DFT results

1. calcium magnesium zinc nitride (CaMg$_2$ZnN) in P4/mmm, no. 123: DFT (r2SCAN) (remark: doubtful: the cell and its end members may not have kept one structure) enthalpy of mixing ΔH$_{mix}$ from the Pm$\bar{3}$m end members Ca$_3$ZnN and Mg$_3$ZnN 36.09 meV atom⁻¹